Simulation summary

At the SevenNet-0 (machine-learned potential) level, Au2PtSc (P4/mmm) shows a ΔHf of -0.78 eV per atom.
At the vdW-DF-C09 level, Cd2Ag2ScLaSb4 (P3m1) (remark: doubtful: it includes the strain energy of another functional's geometry) shows a ΔHf of -0.34 eV per atom.